Calculated properties

formula; symmetry; system; theory; remark; result
P6_3mc ZnO with a substitutional Lu_Zn concentration of 5.9×10²⁰ cm⁻³ (1.39% of Zn sites); -; neutral dopants in a periodic supercell, undoped r2SCAN lattice parameters, without SOC; TASK on r2SCAN geometries; the same calculation in HSE06 missed its lab check; "theoretical Eg(charged) − Eg(neutral) for the undoped host with as many extra electrons in jellium -0.029 eV; increase in the optical gap ΔEg,opt (undoped host, equal electron density in jellium) 0.857 eV; optical mass m_opt with the donors replaced by host atoms and jellium at the same free-electron count 0.397 mₑ; unscreened plasma energy Ep of the undoped host with an equal conduction-electron density on a uniform positive background 1.43 eV"
monoclinic HfO2; P21/c; Ti on Hf's site next to a vacancy of O, on the O site with 3 Hf neighbours at a mean 2.08 Å, net spin 1 μB at charge +1 and 2 μB at charge 0; HISS; "the host also self-traps holes; such values missed their lab check"; "classical (Franck-Condon) emission energy for radiative hole capture at charge 0 3.55 eV; vertical optical transition energy for hole ionization at q = +1 5.95 eV"